{"compound": "N2 Se1 Zr2", "space_group": "No. 194", "system": "Si atom occupying a N lattice site (Si_N), 1 in 16", "method": "r2SCAN", "substitution energy [eV]": 6.69}